r2SCAN gives InGaPAs in R3m a calculated electronic band gap of 0.74 eV.